Simulation summary

Formula; Symmetry; Functional; Saturation magnetization [T]; Spin polarisation P(EF) [%]
RhNiNa2O4; P2/m, No. 10; r2SCAN+U; 0.14; 100